First-principles data

When LiGeP in P3m1 is calculated with rev-vdW-DF2, the enthalpy of formation is -0.32 eV atom⁻¹.